Simulation summary

Task: estimate the RPBE//r2SCAN+rVV10 result for the reaction Zr* + 4 F* + 2 H2(g) → Zr vacancy + ZrH2F2(g) + 2 HF(g) at a top Zr atom (originally bonded to 6 F; already out on the surface, 6.4 Å from its lattice site) on surface-fluorinated monoclinic ZrO2(-111) (F coverage: 18.0 atoms/nm²) (in a rebuilt form of the surface, 1.33 nm² cell) (remark: r2SCAN+rVV10 missed its lab check on which materials etch; the surface has many rebuilt forms, and lower ones may exist; the surface is metastable, as it has a lower form).
Answer: overall reaction energy per removed atom 5.25 eV

Q: What does r2SCAN+rVV10 give for the reaction La* + 3 Cl* + 3 HCOOH(g) → La vacancy + La(HCOO)3(g) + 3 HCl(g) at a top La atom (originally bonded to 8 Cl) on LaCl3 (10-10) surface (1.96 nm² cell) (remark: this method missed its lab check on which materials etch)?
A: The overall reaction energy per removed atom is 4.57 eV.

Q: What does r2SCAN+rVV10 give for the reaction Fe* + 2 HCl(g) + 2 CO(g) → FeCl2(CO)2(g) + H2(g) at the added Fe atom (originally bonded to 4 Fe) on (110) surface of iron with one adatom (1.44 nm² cell) (remark: not checked against measurements)?
A: The overall reaction energy per removed atom is -1.83 eV.

Task: estimate the rev-vdW-DF2//r2SCAN+rVV10 result for the reaction Ga* + 3 HCl(g) + PEt3(g) → Ga vacancy holding 3 H + GaCl3(PEt3)(g) at a top Ga atom (originally bonded to 3 O) on β-Ga2O3 (010), clean surface (1.37 nm² cell) (remark: not checked against measurements; the surface is metastable, as it has a lower form).
Answer: overall reaction energy per removed atom -5.33 eV

Task: estimate the HSE06-D3(BJ)//r2SCAN+rVV10 result for the etch reaction ZrF4(s) + en(g) → ZrF4(en)(g) (en = ethylenediamine) of bulk ZrF4 crystal in C2/c (remark: only r2SCAN+rVV10 has a lab check's verdict).
Answer: overall reaction energy per removed atom 0.52 eV

Task: estimate the ωB97M-V//r2SCAN+rVV10 result for the etch reaction CdF2(s) + pyridine(g) → CdF2(py)(g) (py = pyridine) of bulk CdF2 crystal in Fm-3m (remark: only r2SCAN+rVV10 has a lab check's verdict).
Answer: overall reaction energy per removed atom 2.23 eV

Q: What does HSE06-D3(BJ)//r2SCAN+rVV10 give for the reaction Ga* + 3 F* + H(Me2amd)(g) → Ga vacancy + GaF2(Me2amd)(g) + HF(g) (Me2amd = N,N'-dimethylacetamidinate) at a top Ga atom (originally bonded to 6 F) on sixfold-coordinated site on GaF3(01-12) (2.01 nm² cell) (remark: r2SCAN+rVV10 missed its lab check on which materials etch)?
A: The overall reaction energy per removed atom is 3.34 eV.

Task: estimate the RPBE//r2SCAN+rVV10 result for the reaction La* + 3 F* + PEt3(g) → La vacancy + LaF3(PEt3)(g) at a top La atom (originally bonded to 9 F) on LaF3 (0001) surface (1.33 nm² cell) (remark: not checked against measurements).
Answer: overall reaction energy per removed atom 2.34 eV

Q: What does HSE06-D3(BJ)//r2SCAN+rVV10 give for the etch reaction FeCl2(s) + 2 HI(g) → FeI2(g) + 2 HCl(g) of bulk FeCl2 in C2/m (remark: only r2SCAN+rVV10 has a lab check's verdict)?
A: The overall reaction energy per removed atom is 1.97 eV.

Q: What does ωB97M-V//r2SCAN+rVV10 give for the reaction Hf* + 4 F* + 3 C2H6(g) → Hf vacancy + HfF(C2H5)3(g) + 3 HF(g) at a top Hf atom (originally bonded to 6 F) on a-HfOF2 (1.39 nm² cell) (remark: r2SCAN+rVV10 missed its lab check on which materials etch; one site of one small amorphous model)?
A: The overall reaction energy per removed atom is 10.38 eV.

Q: What does ωB97M-V//r2SCAN+rVV10 give for the reaction Sn* + 4 F* + 3 SiI4(g) → Sn vacancy + SnFI3(g) + 3 SiFI3(g) at a top Sn atom (originally bonded to 5 O and 1 F) on fluorinated rutile SnO2(110) slab with 9.3 surface F per nm² (1.29 nm² cell) (remark: r2SCAN+rVV10 missed its lab check on which materials etch; sensitive to the slab's thickness)?
A: The overall reaction energy per removed atom is 2.26 eV.

Q: What does ωB97M-V//r2SCAN+rVV10 give for the reaction Y* + 3 F* + CO(g) → Y vacancy + YF3(CO)(g) at a top Y atom (originally bonded to 8 F) on YF3 (010) surface (1.66 nm² cell) (remark: not checked against measurements)?
A: The overall reaction energy per removed atom is 6.16 eV.